hydroxylated monoclinic ZrO2(-111), with 4.5 bridging OH per nm², reaction O-H* + MoO2Cl2 → O-MoO2Cl* + HCl at a full inhibitor layer of (dimethylamino)trimethylsilane (bound by SiMe3(NMe2) + H* → SiC3H9* + C2H7N; 3.0 per nm²), 1.33 nm² cell, gas at 10 Pa / transition-state theory on r2SCAN+rVV10 (remark: not checked against measurements; from a constrained structure, not a true saddle; the top may be a constrained point on the way into the layer; with estimated vibrations) / log₁₀ of the Arrhenius prefactor for the surface reaction starting from the adsorbed state, in s⁻¹, at 400 °C 10.9 / log k (base 10, k in s⁻¹) for the surface reaction from the adsorbed state at 400 °C 2.6